Compound & Symmetry & System & Theory & Bulk modulus K [GPa] \\
\hline
platinum dialuminide (PtAl2) & Fm-3m & at the lattice parameters of PtIn2 & PET-OMat-S (machine-learned potential) & 27 \\
Hg2MgTe3 & Imm2 & - & PET-OMat-S (machine-learned potential) & 32 \\